At the r²SCAN level, a neutral Y-on-Ag antisite in YAg (Pm-3m) (32-atom cell) shows an electronic density of states near the Fermi level (within about 0.4 eV) of 0.805 states/eV per atom.

At the r2SCAN+D3(BJ)-ATM level, As substituting for N (site 2 of 4) in NbW4CN4 (P3m1) (1 in 16) shows an electronic density of states near the Fermi level (within about 0.4 eV) of 0.285 states/eV per atom.

At the r²SCAN level, a neutral Ca vacancy in Ca2IrPt3Si4 (P-4m2) (30-atom cell) shows an electronic density of states near the Fermi level (within about 0.4 eV) of 0.354 states/eV per atom.

At the r2SCAN+D3(BJ) level, Cd1 Cu1 Mg1 O6 Zn3 (P3) shows an electronic density of states near the Fermi level (within about 0.4 eV) of 0.255 states/eV per atom, a spin polarization around the Fermi energy of -97.08 %, a largest single-site spin moment (m$_{max}$) of 0.646 μB and an energy of mixing ΔE$_{mix}$ (reference states: MgCd$_{2}$Zn$_{3}$O$_{6}$ and MgCu$_{2}$Zn$_{3}$O$_{6}$, both in space group P31m) of 14.46 meV/atom.

According to PBEsol, Co4 Fe2 Pd3 Pt3 (Cm) has an electronic density of states near the Fermi level (within about 0.4 eV) of 1.103 states/eV per atom, a spin polarization around the Fermi energy of -52.05 %, a largest single-site spin moment (m$_{max}$) of 2.830 μB and an energy of mixing ΔE$_{mix}$ (reference states: FeCo$_{2}$Pd$_{3}$ and FeCo$_{2}$Pt$_{3}$, both in space group P3m1) of -8.019 meV/atom.

According to LDA, a Co-on-Al substitution (next to 8 Al and 4 Ti) in r-TiAl$_{2}$ (substituted fraction x = 1/16) has an electronic density of states near the Fermi level (within about 0.4 eV) of 0.520 states/eV per atom.

According to PBEsol, a Pd-on-Co substitution in Co2 Ge1 Zn1 (P4/mmm) (substituted fraction x = 1/16) (remark: doubtful: the cells may be in different spin or electronic states, so their differences needn't come from the stated change) has an electronic density of states near the Fermi level (within about 0.4 eV) of 0.631 states/eV per atom.

At the r2SCAN-L level, Si4 Ta1 W1 (C2/m) shows an electronic density of states near the Fermi level (within about 0.4 eV) of 0.242 states/eV per atom.

According to HSE06, a neutral Ga vacancy (site 3 of 3) in Mg2PdGa8 (P4/mmm) (33-atom cell) has an electronic density of states near the Fermi level (within about 0.4 eV) of 0.307 states/eV per atom.

According to HSE06, a Ta-on-Y substitution (next to 2 Cu, 3 S and 1 Se) in Cu1 S2 Se1 Y4 (P2/m) (substituted fraction x = 1/16) has an electronic density of states near the Fermi level (within about 0.4 eV) of 0.412 states/eV per atom.

At the PBEsol level, a neutral O vacancy defect (site 2 of 8) in Ca1 La3 O12 Ti4 (Pm) (40 atoms/cell) shows an electronic density of states near the Fermi level (within about 0.4 eV) of 0.402 states/eV per atom.

According to r²SCAN, a neutral Au vacancy defect (site 2 of 2) in Au2 Pt1 Y1 (I$\bar{4}$m2) (36 atoms/cell) has an electronic density of states near the Fermi level (within about 0.4 eV) of 0.339 states/eV per atom.

At the HSE06 level, 1T-zirconium ditelluride (P$\bar{3}$m1) (remark: doubtful) shows an electronic density of states near the Fermi level (within about 0.4 eV) of 0.162 states/eV per atom.

At the HSE06 level, a Pb-on-Ga substitution in Ga2 Hf6 Ru1 (P$\bar{6}$2m) (substituted fraction x = 1/6) shows an electronic density of states near the Fermi level (within about 0.4 eV) of 0.698 states/eV per atom.

At the SCAN+rVV10 level, a neutral C-on-As antisite in As1 C2 Hf4 In1 (P$\bar{6}$m2) (32 atoms/cell) shows an electronic density of states near the Fermi level (within about 0.4 eV) of 0.390 states/eV per atom.

At the WC level, a Sn-on-Cu substitution in CuAl$_{2}$O$_{4}$ (copper aluminate) (I4$_{1}$/amd) (substituted fraction x = 1/4) shows an electronic density of states near the Fermi level (within about 0.4 eV) of 0.404 states/eV per atom, a spin polarization around the Fermi energy of -44.65 %, a total spin magnetic moment of the cell of 0.972 μB and a largest single-site spin moment (m$_{max}$) of 0.277 μB.

According to PBEsol, Al6 Co1 Ir1 Ni4 (I4mm) has an electronic density of states near the Fermi level (within about 0.4 eV) of 0.489 states/eV per atom.

At the r²SCAN level, N substituting for O in SrLa2AlO (P2/m) (1 in 6) shows an electronic density of states near the Fermi level (within about 0.4 eV) of 0.464 states/eV per atom.

At the PBEsol level, fluorite-type PtSn$_{2}$ shows an electronic density of states near the Fermi level (within about 0.4 eV) of 0.367 states/eV per atom.

At the r2SCAN+D3(BJ)+SOC level, a S-on-Se substitution (site 1 of 2) in Sb1 Sc5 Se4 (C2/m) (substituted fraction x = 1/12) shows an electronic density of states near the Fermi level (within about 0.4 eV) of 0.548 states/eV per atom.

At the PBEsol level, Hf4 Mn1 Ru7 Ta4 (P$\bar{4}$3m) shows an electronic density of states near the Fermi level (within about 0.4 eV) of 0.794 states/eV per atom, a maximum phonon frequency at Γ (simulation cell) of 226.4 cm-1 and an energy of mixing ΔE$_{mix}$ (reference states: HfTaMn$_{2}$ and HfTaRu$_{2}$, both in space group Fm$\bar{3}$m) of -20.90 meV/atom.

According to HSE06, a neutral Si vacancy defect (site 9 of 12) in C3 Ge1 Si12 (P1) (32 atoms/cell) has an electronic density of states near the Fermi level (within about 0.4 eV) of 0.126 states/eV per atom.

According to LAK, Ge1 Pt1 Sn1 Ti6 (P$\bar{6}$) has an electronic density of states near the Fermi level (within about 0.4 eV) of 0.880 states/eV per atom.

According to PBEsol, a neutral Ga-on-Co antisite in Co3GaAl3 (R-3m) (28-atom cell) has an electronic density of states near the Fermi level (within about 0.4 eV) of 0.555 states/eV per atom, a spin polarization around the Fermi energy of 1.29 %, a total spin magnetic moment of the cell of 1.434 μB and a largest single-site spin moment (m$_{max}$) of 0.248 μB.

At the HSE06 level, a neutral Nb vacancy in Ba3Nb4O12 (Im-3m) (38-atom cell) shows an electronic density of states near the Fermi level (within about 0.4 eV) of 0.169 states/eV per atom.

According to PBEsol, a neutral Sc vacancy in Sc2ZrS3 (P63/mmc) (36-atom cell) has an electronic density of states near the Fermi level (within about 0.4 eV) of 0.443 states/eV per atom.

According to GFN1-xTB (tight binding), a S-on-Se substitution (site 3 of 4) in Mo3 Se8 Ta1 (Pmm2) (substituted fraction x = 1/16) (remark: doubtful: it relaxed to a cell whose proportions differ from the given one's by over 8%) has an electronic density of states near the Fermi level (within about 0.4 eV) of 0.327 states/eV per atom.

At the r2SCAN+SOC level, Hf2TaNbC4 (I4/mmm) shows an electronic density of states near the Fermi level (within about 0.4 eV) of 0.262 states/eV per atom.

At the HSE06 level, Ga substituting for Al (8-fold site) in CoAgAl3 (P3m1) (1 in 18) shows an electronic density of states near the Fermi level (within about 0.4 eV) of 0.216 states/eV per atom.

At the r²SCAN level, Ag1 C1 Ca2 Ni1 (P4/mmm) shows an electronic density of states near the Fermi level (within about 0.4 eV) of 0.357 states/eV per atom.

At the r²SCAN level, Ag4 Ga3 In1 Sr2 (P$\bar{4}$m2) shows an electronic density of states near the Fermi level (within about 0.4 eV) of 0.480 states/eV per atom.

According to TM, mitrofanovite Pt$_{3}$Te$_{4}$ has an electronic density of states near the Fermi level (within about 0.4 eV) of 0.338 states/eV per atom.